Relaxed structures from a DFT study of W on Cd's site in CdTe (F-43m)

They can include metastable forms and reference structures, such as a clean host or a free molecule. Learned potentials proposed many of the starting structures, and made any amorphous part.

A periodic cell (Cd127Te128W, charge +2, net moment 2 μB), relaxed in HSE06:
256
Lattice="-13.1276 13.1276 13.1276 13.1276 -13.1276 13.1276 13.1276 13.1276 -13.1276" pbc="T T T"
Cd 13.046 9.81 -9.81
Cd 9.811 13.047 -9.811
Te 8.202 8.202 -8.202
Te 14.77 8.232 -8.232
Te 11.493 11.493 -8.178
Te 8.232 14.771 -8.233
Cd 6.557 6.557 -6.557
Cd 13.126 6.574 -6.574
Cd 6.573 13.127 -6.574
Cd 9.827 9.828 -6.538
Te 8.198 4.919 -4.919
Te 14.77 4.935 -4.935
Te 4.919 8.199 -4.919
Te 11.49 8.203 -4.921
Te 8.202 11.49 -4.921
Te 4.934 14.77 -4.935
Cd 6.575 3.275 -3.275
Cd 13.128 3.291 -3.291
Cd 19.666 3.3 -3.3
Cd 3.275 6.577 -3.275
Cd 9.843 6.56 -3.279
Cd 16.406 6.567 -3.284
Cd 6.559 9.844 -3.279
Cd 13.123 9.84 -3.265
Cd 3.291 13.129 -3.291
Cd 9.839 13.123 -3.266
Cd 6.567 16.406 -3.284
Cd 3.3 19.666 -3.3
Te 8.222 1.645 -1.644
Te 14.761 1.645 -1.645
Te 21.306 1.634 -1.634
Te 4.894 4.895 -1.643
Te 11.49 4.926 -1.645
Te 18.048 4.925 -1.637
Te 1.644 8.224 -1.644
Te 8.192 8.193 -1.643
Te 14.771 8.202 -1.638
Te 4.925 11.491 -1.644
Te 11.482 11.483 -1.635
Te 1.645 14.762 -1.645
Te 8.202 14.772 -1.637
Te 4.924 18.048 -1.637
Te 1.634 21.305 -1.633
Te 1.524 1.524 -1.523
W 0 0.001 0.001
Cd 6.62 0 0.001
Cd 13.127 0 0
Cd 19.634 0 0
Cd 9.862 3.288 0.005
Cd 16.392 3.287 -0.005
Cd 0 6.622 0.001
Cd 6.553 6.554 0.001
Cd 13.127 6.564 0
Cd 9.836 9.837 -0.002
Cd 3.288 9.863 0.005
Cd 0 13.128 0.001
Cd 6.564 13.128 0
Cd 3.288 16.392 -0.004
Cd 0 19.633 0.001
Cd 3.317 3.318 0.081
Te 1.523 -1.524 1.524
Te -1.524 1.525 1.524
Te 8.223 -1.645 1.645
Te 14.761 -1.645 1.645
Te 21.306 -1.634 1.635
Te 4.949 1.635 1.635
Te 11.492 1.645 1.645
Te 18.031 1.645 1.645
Te 8.206 4.925 1.637
Te 14.764 4.926 1.644
Te 1.634 4.95 1.635
Te -1.645 8.224 1.645
Te 4.925 8.207 1.638
Te 11.483 8.202 1.637
Te 1.645 11.494 1.646
Te 8.202 11.483 1.637
Te -1.646 14.762 1.646
Te 4.926 14.765 1.645
Te 1.645 18.031 1.646
Te -1.635 21.305 1.635
Cd 6.576 -3.275 3.276
Cd 13.128 -3.291 3.291
Cd 19.665 -3.3 3.3
Cd 9.862 0.005 3.288
Cd 16.392 -0.005 3.287
Cd 3.316 0.08 3.317
Cd 0.08 3.317 3.317
Cd 6.589 3.3 3.301
Cd 13.126 3.291 3.291
Cd 19.678 3.275 3.275
Cd -3.276 6.577 3.275
Cd 3.3 6.59 3.301
Cd 9.849 6.568 3.284
Cd 16.411 6.56 3.279
Cd 6.568 9.849 3.284
Cd 13.132 9.84 3.265
Cd 0.004 9.863 3.288
Cd -3.292 13.129 3.291
Cd 3.291 13.126 3.292
Cd 9.84 13.132 3.265
Cd -0.005 16.392 3.289
Cd 6.56 16.411 3.28
Cd -3.301 19.665 3.301
Cd 3.275 19.678 3.276
Te 8.199 -4.92 4.92
Te 14.77 -4.935 4.935
Te 4.894 -1.643 4.895
Te 11.49 -1.645 4.926
Te 18.048 -1.637 4.925
Te 1.634 1.635 4.95
Te 8.207 1.638 4.925
Te 14.764 1.644 4.925
Te -1.644 4.895 4.895
Te 4.925 4.926 4.925
Te 11.485 4.935 4.935
Te 18.055 4.919 4.919
Te -4.92 8.199 4.919
Te 1.637 8.207 4.925
Te 8.209 8.209 4.929
Te 14.764 8.203 4.921
Te -1.646 11.491 4.926
Te 4.935 11.485 4.936
Te 11.483 11.483 4.905
Te -4.936 14.77 4.935
Te 1.644 14.764 4.926
Te 8.203 14.765 4.922
Te -1.638 18.048 4.925
Te 4.919 18.056 4.92
Cd 6.558 -6.558 6.558
Cd 13.127 -6.574 6.574
Cd 3.275 -3.275 6.576
Cd 9.844 -3.279 6.56
Cd 16.406 -3.284 6.568
Cd 0 0 6.621
Cd 6.553 0.001 6.554
Cd 13.127 0 6.564
Cd -3.276 3.276 6.576
Cd 3.3 3.301 6.589
Cd 9.849 3.284 6.568
Cd 16.411 3.279 6.56
Cd -6.559 6.557 6.557
Cd 0 6.554 6.554
Cd 6.57 6.571 6.571
Cd 13.128 6.574 6.574
Cd -3.28 9.844 6.56
Cd 3.284 9.849 6.568
Cd 9.853 9.852 6.552
Cd -6.575 13.127 6.574
Cd -0.001 13.127 6.564
Cd 6.574 13.128 6.575
Cd -3.285 16.406 6.568
Cd 3.279 16.411 6.56
Te 8.203 -8.203 8.203
Te 14.771 -8.232 8.233
Te 4.919 -4.919 8.199
Te 11.49 -4.921 8.203
Te 1.644 -1.644 8.223
Te 8.192 -1.643 8.193
Te 14.772 -1.637 8.202
Te -1.645 1.645 8.223
Te 4.924 1.638 8.207
Te 11.483 1.637 8.202
Te -4.92 4.919 8.199
Te 1.637 4.925 8.207
Te 8.208 4.929 8.209
Te 14.764 4.921 8.203
Te -8.204 8.202 8.203
Te -1.644 8.193 8.193
Te 4.928 8.209 8.209
Te 11.485 8.233 8.233
Te -4.922 11.49 8.203
Te 1.637 11.483 8.202
Te 8.233 11.484 8.233
Te -8.234 14.771 8.233
Te -1.638 14.772 8.202
Te 4.921 14.765 8.204
Cd 13.047 -9.809 9.811
Cd 9.827 -6.538 9.828
Cd 6.559 -3.279 9.844
Cd 13.123 -3.265 9.84
Cd 9.836 -0.001 9.837
Cd 6.568 3.284 9.849
Cd 13.132 3.265 9.84
Cd -3.28 6.56 9.844
Cd 3.284 6.568 9.849
Cd -6.539 9.827 9.828
Cd -0.002 9.837 9.837
Cd 13.209 9.81 9.811
Cd -9.81 13.047 9.811
Cd -3.266 13.123 9.84
Cd 3.265 13.132 9.84
Cd 9.811 13.208 9.811
Cd 3.287 0.005 9.862
Cd 0.004 3.288 9.862
Cd 9.852 6.551 9.853
Cd 6.551 9.852 9.853
Te 11.493 -8.178 11.494
Te 8.202 -4.921 11.49
Te 4.925 -1.644 11.49
Te 11.482 -1.634 11.483
Te 1.645 1.646 11.493
Te 8.201 1.637 11.483
Te -1.645 4.926 11.49
Te 4.935 4.935 11.485
Te 11.483 4.904 11.483
Te -4.922 8.203 11.491
Te 1.637 8.202 11.483
Te 8.233 8.233 11.485
Te -8.179 11.493 11.494
Te -1.635 11.482 11.482
Te 4.904 11.483 11.483
Te 11.605 11.604 11.605
Cd 9.81 -9.81 13.047
Cd -9.811 9.81 13.048
Cd 6.573 -6.574 13.127
Cd 3.29 -3.291 13.128
Cd 9.839 -3.265 13.123
Cd 0 0 13.127
Cd 6.563 0 13.127
Cd -3.291 3.291 13.129
Cd 3.29 3.291 13.126
Cd 9.839 3.265 13.132
Cd -6.574 6.573 13.127
Cd -0.001 6.564 13.127
Cd 6.573 6.574 13.128
Cd -3.266 9.84 13.123
Cd 3.264 9.84 13.132
Cd 9.811 9.811 13.209
Te 8.232 -8.233 14.771
Te 4.934 -4.935 14.77
Te 1.645 -1.645 14.761
Te 8.201 -1.637 14.772
Te -1.645 1.645 14.762
Te 4.925 1.645 14.765
Te -4.935 4.935 14.771
Te 1.644 4.926 14.765
Te 8.202 4.921 14.765
Te -8.233 8.232 14.772
Te -1.638 8.202 14.772
Te 4.92 8.203 14.765
Cd 6.567 -3.284 16.406
Cd 3.287 -0.005 16.392
Cd -0.005 3.288 16.393
Cd 6.559 3.279 16.412
Cd -3.284 6.567 16.407
Cd 3.278 6.56 16.411
Te 4.924 -1.637 18.049
Te 1.644 1.645 18.032
Te -1.637 4.925 18.049
Te 4.918 4.919 18.056
Cd 0 0 19.635
Cd 3.299 -3.3 19.666
Cd -3.3 3.3 19.667
Cd 3.275 3.275 19.679
Te 1.634 -1.634 21.306
Te -1.634 1.634 21.307

A periodic cell (Cd127Te128W, charge +1, net moment 3 μB), relaxed in HSE06:
256
Lattice="-13.1276 13.1276 13.1276 13.1276 -13.1276 13.1276 13.1276 13.1276 -13.1276" pbc="T T T"
Cd 13.101 9.882 -9.878
Cd 9.885 13.105 -9.879
Te 8.205 8.205 -8.202
Te 14.759 8.249 -8.248
Te 11.497 11.497 -8.2
Te 8.25 14.759 -8.248
Cd 6.56 6.561 -6.559
Cd 13.13 6.589 -6.586
Cd 9.842 9.843 -6.559
Cd 6.589 13.13 -6.587
Te 8.197 4.919 -4.918
Te 14.767 4.942 -4.939
Te 4.918 8.199 -4.918
Te 11.489 8.208 -4.925
Te 8.208 11.49 -4.926
Te 4.943 14.767 -4.939
Cd 6.562 3.277 -3.275
Cd 13.131 3.294 -3.293
Cd 19.684 3.292 -3.285
Cd 3.276 6.564 -3.275
Cd 9.845 6.563 -3.284
Cd 16.41 6.567 -3.284
Cd 6.563 9.846 -3.284
Cd 13.126 9.843 -3.273
Cd 3.294 13.132 -3.293
Cd 9.843 13.127 -3.273
Cd 6.567 16.41 -3.284
Cd 3.293 19.682 -3.287
Te 8.213 1.643 -1.644
Te 14.764 1.648 -1.645
Te 21.327 1.636 -1.632
Te 4.904 4.905 -1.636
Te 11.49 4.927 -1.645
Te 18.052 4.925 -1.638
Te 1.643 8.216 -1.644
Te 8.199 8.2 -1.644
Te 14.773 8.204 -1.638
Te 4.927 11.491 -1.645
Te 11.484 11.484 -1.637
Te 1.647 14.764 -1.645
Te 8.204 14.773 -1.638
Te 4.925 18.051 -1.638
Te 1.636 21.323 -1.633
Te 1.543 1.547 -1.453
Cd 6.592 0.003 0.003
Cd 9.855 3.285 -0.001
Cd 16.404 3.285 -0.002
Cd 0.003 6.595 0.003
Cd 6.557 6.559 -0.002
Cd 13.13 6.564 -0.001
Cd 9.841 9.841 -0.001
Cd 3.284 9.857 -0.001
Cd 6.563 13.13 0
Cd 13.126 13.126 0.003
Cd 3.284 16.403 -0.002
Cd 3.298 3.301 0.063
Te 1.541 -1.457 1.542
Te -1.453 1.549 1.547
Te 8.213 -1.644 1.643
Te 14.764 -1.645 1.648
Te 21.327 -1.633 1.636
Te 4.952 1.648 1.647
Te 11.49 1.64 1.64
Te 18.045 1.642 1.641
Te 8.21 4.927 1.635
Te 14.77 4.925 1.643
Te 1.648 4.957 1.648
Te -1.644 8.216 1.643
Te 4.927 8.212 1.635
Te 11.488 8.205 1.638
Te 1.64 11.492 1.64
Te 8.205 11.489 1.638
Te -1.646 14.764 1.648
Te 4.925 14.77 1.643
Te 1.642 18.044 1.642
Te -1.634 21.324 1.637
Cd 6.562 -3.275 3.277
Cd 13.131 -3.293 3.294
Cd 19.684 -3.286 3.293
Cd 9.855 -0.001 3.284
Cd 16.404 -0.002 3.284
Cd 3.294 0.062 3.295
Cd 0.063 3.303 3.301
Cd 6.588 3.299 3.298
Cd 13.13 3.281 3.28
Cd 19.698 3.275 3.275
Cd -3.276 6.565 3.277
Cd 3.299 6.591 3.299
Cd 9.85 6.567 3.279
Cd 16.417 6.561 3.28
Cd 13.135 9.842 3.273
Cd -0.001 9.857 3.285
Cd 6.567 9.852 3.279
Cd -3.294 13.132 3.295
Cd 3.281 13.131 3.282
Cd 9.842 13.135 3.273
Cd -0.002 16.403 3.285
Cd 6.561 16.417 3.281
Cd -3.287 19.682 3.294
Cd 3.274 19.697 3.275
Te 8.197 -4.918 4.918
Te 14.767 -4.938 4.943
Te 4.901 -1.635 4.902
Te 11.49 -1.645 4.926
Te 18.052 -1.638 4.924
Te 8.209 1.636 4.926
Te 14.77 1.643 4.924
Te -1.637 4.906 4.905
Te 4.927 4.928 4.927
Te 11.485 4.92 4.92
Te 18.062 4.917 4.916
Te -4.919 8.199 4.919
Te 1.635 8.212 4.927
Te 8.203 8.204 4.918
Te 14.773 8.204 4.922
Te -1.646 11.491 4.927
Te 4.921 11.486 4.922
Te 11.485 11.485 4.91
Te -4.94 14.767 4.943
Te 1.643 14.77 4.925
Te 8.205 14.773 4.923
Te -1.639 18.051 4.925
Te 4.917 18.062 4.917
Te 1.647 1.649 4.954
Cd 9.846 9.847 6.545
Cd 13.124 13.125 6.536
Cd 6.56 -6.559 6.561
Cd 13.13 -6.586 6.589
Cd 3.276 -3.275 6.562
Cd 9.844 -3.283 6.562
Cd 16.41 -3.283 6.567
Cd 0.003 0.004 6.593
Cd 6.556 -0.002 6.556
Cd 13.13 0 6.563
Cd -3.276 3.277 6.563
Cd 3.298 3.299 6.589
Cd 9.85 3.279 6.566
Cd 16.417 3.28 6.56
Cd -6.56 6.561 6.56
Cd -0.002 6.559 6.558
Cd 6.568 6.568 6.568
Cd 13.134 6.553 6.553
Cd -3.285 9.846 6.563
Cd 3.279 9.852 6.567
Cd -6.588 13.13 6.59
Cd -0.001 13.13 6.564
Cd 6.555 13.135 6.555
Cd -3.285 16.41 6.568
Cd 3.28 16.417 6.562
Te 8.205 -8.202 8.205
Te 14.759 -8.246 8.25
Te 4.918 -4.918 8.198
Te 11.489 -4.924 8.208
Te 1.643 -1.643 8.214
Te 8.198 -1.643 8.198
Te 14.773 -1.638 8.203
Te -1.644 1.644 8.214
Te 4.926 1.636 8.21
Te 11.488 1.638 8.204
Te -4.918 4.919 8.198
Te 1.635 4.927 8.21
Te 8.203 4.918 8.203
Te 14.773 4.922 8.204
Te -8.203 8.205 8.205
Te -1.645 8.2 8.2
Te 4.919 8.204 8.204
Te 11.473 8.192 8.193
Te -4.926 11.489 8.208
Te 1.638 11.489 8.206
Te 8.196 11.475 8.196
Te -1.639 14.773 8.204
Te 4.923 14.773 8.205
Te -8.249 14.759 8.251
Cd 9.842 -6.558 9.843
Cd 6.562 -3.283 9.845
Cd 13.126 -3.272 9.843
Cd 9.84 -0.001 9.84
Cd 13.134 3.272 9.841
Cd 9.846 6.544 9.846
Cd -3.284 6.563 9.845
Cd -6.56 9.843 9.843
Cd -0.001 9.841 9.841
Cd 6.545 9.846 9.847
Cd 13.18 9.779 9.78
Cd -3.273 13.127 9.844
Cd 3.273 13.135 9.842
Cd 9.786 13.177 9.786
Cd 13.103 -9.877 9.884
Cd 3.284 0 9.856
Cd -0.001 3.285 9.856
Cd 6.566 3.279 9.85
Cd 3.279 6.567 9.851
Cd -9.881 13.104 9.885
Te 11.497 -8.198 11.498
Te 8.207 -4.924 11.489
Te 4.926 -1.645 11.49
Te 11.483 -1.636 11.484
Te 1.64 1.64 11.491
Te 8.204 1.638 11.488
Te -1.645 4.927 11.49
Te 4.92 4.921 11.485
Te 11.484 4.909 11.485
Te -4.926 8.208 11.489
Te 1.638 8.205 11.489
Te 8.194 8.193 11.474
Te -8.201 11.497 11.498
Te -1.638 11.484 11.484
Te 4.91 11.485 11.485
Te 11.461 11.452 11.457
W 13.009 13.014 13.011
Cd 9.884 -9.877 13.104
Cd 6.589 -6.586 13.13
Cd 3.294 -3.293 13.131
Cd 9.842 -3.272 13.126
Cd 6.562 0 13.13
Cd 13.125 0.003 13.126
Cd -3.293 3.295 13.131
Cd 3.28 3.281 13.13
Cd 9.841 3.273 13.135
Cd 13.124 6.534 13.125
Cd -6.587 6.589 13.13
Cd -0.001 6.564 13.13
Cd 6.553 6.554 13.135
Cd -3.273 9.843 13.127
Cd 3.273 9.842 13.135
Cd -9.88 9.882 13.102
Cd 0.002 13.126 13.126
Cd 6.536 13.124 13.125
Cd 9.783 9.782 13.179
Te 8.249 -8.247 14.759
Te 4.942 -4.938 14.767
Te 1.647 -1.645 14.764
Te 8.203 -1.638 14.773
Te -1.645 1.648 14.765
Te 4.924 1.643 14.77
Te -4.939 4.943 14.767
Te 1.643 4.925 14.77
Te 8.203 4.922 14.773
Te -8.249 8.249 14.759
Te -1.639 8.204 14.773
Te 4.922 8.204 14.773
Cd 6.567 -3.283 16.41
Cd 3.284 -0.002 16.404
Cd -0.002 3.285 16.404
Cd 6.56 3.28 16.418
Cd -3.285 6.568 16.41
Cd 3.28 6.561 16.418
Te 1.641 1.642 18.045
Te 4.924 -1.638 18.052
Te -1.639 4.925 18.052
Te 4.916 4.917 18.063
Cd 3.293 -3.286 19.683
Cd -3.286 3.293 19.684
Cd 3.274 3.275 19.699
Te 1.636 -1.633 21.326
Te -1.633 1.637 21.327

A periodic cell (Cd127Te128W, net moment 4 μB), relaxed in HSE06:
256
Lattice="-13.1276 13.1276 13.1276 13.1276 -13.1276 13.1276 13.1276 13.1276 -13.1276" pbc="T T T"
Te 11.499 11.5 -8.28
Cd 6.564 6.565 -6.563
Cd 9.863 9.864 -6.614
Te 11.489 8.221 -4.953
Te 8.22 11.489 -4.953
Te 8.211 4.927 -4.925
Te 4.926 8.211 -4.925
Cd 6.575 3.284 -3.281
Cd 13.129 3.296 -3.29
Cd 19.67 3.29 -3.288
Cd 3.283 6.576 -3.281
Cd 9.856 6.58 -3.298
Cd 16.4 6.576 -3.294
Cd 6.579 9.856 -3.298
Cd 13.127 9.855 -3.303
Cd 3.296 13.13 -3.29
Cd 9.855 13.128 -3.303
Cd 6.575 16.401 -3.294
Cd 3.29 19.67 -3.288
Te 8.225 8.226 -1.651
Te 14.762 8.218 -1.651
Te 11.493 11.493 -1.652
Te 8.217 14.763 -1.651
Te 8.221 1.648 -1.641
Te 21.299 1.649 -1.639
Te 14.762 1.651 -1.641
Te 11.491 4.94 -1.648
Te 18.035 4.938 -1.645
Te 4.96 4.961 -1.65
Te 1.647 8.222 -1.641
Te 4.939 11.492 -1.648
Te 1.65 14.762 -1.641
Te 4.937 18.036 -1.645
Te 1.649 21.299 -1.639
Te 1.649 1.65 -1.465
W -0.001 0 0
Cd 6.589 0 0
Cd 13.127 0 0
Cd 19.666 0 0
Cd 9.856 3.297 -0.002
Cd 16.398 3.297 0.001
Cd 3.357 3.358 0.038
Cd 0 6.59 0
Cd 6.593 6.594 0.004
Cd 13.127 6.58 0
Cd 3.296 9.857 -0.002
Cd 9.859 9.86 0.002
Cd 0 13.128 0
Cd 6.58 13.128 0
Cd 3.296 16.398 0.001
Cd 0 19.666 0
Te 4.955 1.65 1.638
Te 18.033 1.648 1.64
Te 11.493 1.651 1.64
Te 8.219 4.937 1.644
Te 14.763 4.94 1.647
Te 1.649 4.956 1.638
Te 4.937 8.22 1.644
Te 1.65 11.494 1.64
Te 4.939 14.764 1.647
Te 1.647 18.034 1.64
Te 11.492 8.218 1.65
Te 8.217 11.493 1.65
Cd 3.256 -0.018 3.187
Cd 22.998 0.019 3.188
Cd -0.019 3.257 3.188
Cd 0.018 22.999 3.188
Cd 19.67 -3.29 3.287
Cd 9.856 0.002 3.277
Cd 16.398 -0.002 3.277
Cd 6.585 3.29 3.287
Cd 13.125 3.296 3.289
Cd 19.679 3.284 3.28
Cd 3.289 6.585 3.287
Cd 9.854 6.576 3.293
Cd 16.399 6.58 3.298
Cd 0.001 9.857 3.277
Cd 6.575 9.855 3.294
Cd 13.127 9.855 3.302
Cd 3.296 13.126 3.289
Cd 9.855 13.128 3.302
Cd -0.002 16.399 3.277
Cd 6.579 16.399 3.298
Cd 3.283 19.68 3.28
Te 1.628 1.628 4.848
Te 14.763 -4.937 4.94
Te 4.899 -1.634 4.875
Te 11.491 -1.642 4.92
Te 18.04 -1.638 4.922
Te 8.215 1.638 4.922
Te 14.763 1.643 4.92
Te 21.355 1.635 4.875
Te -1.635 4.9 4.875
Te 4.926 4.927 4.914
Te 11.491 4.938 4.94
Te 18.044 4.927 4.924
Te 1.638 8.215 4.922
Te 8.212 8.213 4.939
Te -1.643 11.492 4.92
Te 4.937 11.492 4.94
Te -4.938 14.764 4.94
Te 1.642 14.764 4.92
Te -1.639 18.04 4.922
Te 4.927 18.045 4.924
Te 1.634 21.356 4.875
Te 14.766 8.221 4.952
Te 11.492 11.492 4.954
Te 8.22 14.766 4.952
Cd 3.278 -3.279 6.534
Cd 0 0 6.516
Cd 6.544 -0.005 6.533
Cd 19.711 0.005 6.533
Cd -3.279 3.279 6.534
Cd 3.263 3.264 6.513
Cd -0.005 6.545 6.533
Cd 0.005 19.711 6.533
Cd 6.564 -6.564 6.563
Cd 13.132 -6.583 6.594
Cd 9.846 -3.278 6.561
Cd 16.405 -3.281 6.566
Cd 13.127 0 6.563
Cd 9.849 3.281 6.566
Cd 16.408 3.278 6.561
Cd -6.565 6.565 6.563
Cd 6.562 6.563 6.564
Cd 13.122 6.583 6.594
Cd -3.278 9.847 6.561
Cd 9.848 9.849 6.593
Cd 3.281 9.85 6.566
Cd -6.584 13.133 6.594
Cd 0 13.128 6.563
Cd 6.583 13.123 6.594
Cd -3.282 16.406 6.566
Cd 3.278 16.409 6.561
Te 8.201 -8.201 8.213
Te 4.914 -4.914 8.187
Te 11.489 -4.912 8.205
Te 1.635 -1.635 8.173
Te 8.19 -1.636 8.187
Te 14.77 -1.636 8.207
Te -1.636 1.636 8.173
Te 4.907 1.639 8.175
Te 11.485 1.636 8.207
Te 18.064 1.636 8.187
Te -4.915 4.915 8.187
Te 1.638 4.907 8.175
Te 8.2 4.917 8.203
Te 14.766 4.913 8.205
Te -8.202 8.202 8.213
Te -1.636 8.191 8.187
Te 4.916 8.201 8.203
Te -4.913 11.49 8.205
Te 1.636 11.486 8.207
Te -1.637 14.77 8.207
Te 4.912 14.766 8.205
Te 1.636 18.065 8.187
Te 14.762 -8.227 8.251
Te 11.492 8.228 8.252
Te 8.227 11.493 8.252
Te -8.228 14.763 8.252
Cd 9.837 -6.542 9.84
Cd 6.551 -3.273 9.833
Cd 13.125 -3.27 9.85
Cd 3.272 0 9.825
Cd 9.831 -0.002 9.838
Cd -0.001 3.273 9.825
Cd 6.548 3.271 9.829
Cd 13.129 3.271 9.85
Cd 3.271 6.548 9.829
Cd -3.273 6.552 9.833
Cd 9.843 6.552 9.847
Cd -6.543 9.838 9.84
Cd -0.003 9.832 9.838
Cd 6.552 9.844 9.847
Cd 13.146 -9.871 9.938
Cd 13.109 9.871 9.939
Cd -9.872 13.146 9.939
Cd -3.271 13.126 9.85
Cd 3.271 13.13 9.85
Cd 9.871 13.109 9.939
Te 11.478 -8.171 11.489
Te 8.19 -4.907 11.483
Te 4.909 -1.635 11.477
Te 11.476 -1.634 11.487
Te 1.634 1.635 11.475
Te 8.187 1.636 11.479
Te -1.635 4.91 11.477
Te 4.901 4.902 11.477
Te 11.479 4.906 11.487
Te -4.908 8.191 11.483
Te 1.636 8.188 11.479
Te 8.166 8.167 11.478
Te -8.172 11.479 11.489
Te -1.635 11.477 11.487
Te 4.906 11.48 11.487
Te 11.478 11.478 11.662
Cd 9.769 -9.769 13.088
Cd 6.533 -6.534 13.123
Cd 3.267 -3.267 13.125
Cd 9.831 -3.27 13.129
Cd 0 0 13.127
Cd 6.547 0 13.127
Cd -3.268 3.268 13.125
Cd 3.267 3.268 13.129
Cd 9.831 3.271 13.126
Cd -6.534 6.534 13.123
Cd 0 6.548 13.127
Cd 6.533 6.534 13.132
Cd -9.77 9.769 13.088
Cd -3.271 9.831 13.129
Cd 3.27 9.831 13.126
Cd 9.769 9.77 13.166
Te 11.477 -11.477 14.592
Te -11.479 11.478 14.591
Te 8.166 -8.166 14.777
Te 4.901 -4.902 14.778
Te 11.48 -4.906 14.768
Te 1.634 -1.634 14.779
Te 8.187 -1.635 14.775
Te -1.635 1.635 14.779
Te 4.909 1.635 14.778
Te 11.476 1.634 14.768
Te -4.902 4.902 14.778
Te 1.634 4.91 14.778
Te 8.19 4.908 14.772
Te -8.167 8.167 14.777
Te -1.636 8.188 14.775
Te 4.907 8.191 14.772
Te 11.478 8.172 14.765
Te -4.907 11.48 14.768
Te 1.634 11.477 14.768
Te 8.171 11.479 14.766
Cd 9.843 -6.551 16.408
Cd 6.548 -3.271 16.425
Cd 3.272 0 16.43
Cd 9.831 0.003 16.417
Cd 0 3.273 16.43
Cd 6.551 3.273 16.421
Cd -3.272 6.548 16.425
Cd 9.837 6.543 16.415
Cd 3.272 6.552 16.421
Cd -6.552 9.844 16.408
Cd 0.002 9.832 16.417
Te 8.201 8.202 18.042
Te 8.2 -4.916 18.052
Te 4.907 -1.638 18.08
Te 1.635 1.636 18.081
Te -1.639 4.907 18.08
Te 4.914 4.915 18.067
Te -4.917 8.201 18.052
Cd 3.263 -3.263 19.741
Cd -0.001 0 19.738
Cd -3.264 3.264 19.741
Cd 3.279 3.279 19.72
Te 1.628 -1.628 21.406
Te -1.629 1.629 21.407
